Calculated properties

NaAlHf2O6 (space group R3)
functional: HISS+SOC
calculated band gap: 7.70 eV

chalcopyrite copper gallium sulfide, +1.5% (001) biaxial strain, out-of-plane dimension fixed
functional: GW (G0W0 from HSE06)
calculated band gap: 1.99 eV
measured: unstrained CuGaS2 (chalcopyrite, I-42d): band gap = 2.38 eV (298 K)